Calculated properties

bare Ru(0001), surface Ru atom (bonded to 9 Ru, and to 2 C of the adsorbate; level with the adsorbate-free surface's top heavy atom; one of 2 alike) beside the adsorbed product of the step aniline → NHPh* + H* (aniline dissociates at a bond to H), coverage 0.99 per nm²
functional: PBEsol ΔSCF on r2SCAN+rVV10 geometries
remark: its lab check passed, but had no case like this; the product may have lower forms
Ru 3d5/2 XPS peak position on a Fermi-referenced binding-energy scale calibrated with one measured line: 279.75 eV
ruthenium 3d5/2 core-electron binding energy shift (ΔCEBE) from the same level in the substrate: -0.24 eV